Computed values

Compound & Space group & Case & Method & Volume per atom [Å³ per atom] \\
\hline
Ba₂ZrTiO₆ & Fm3̄m, No. 225 & uniaxial strain ε = -1% along [110] & DFT (LDA) & 13.2 \\
La₂YScO₆ & P3m1, No. 156 & - & DFT-PBE & 14.6 \\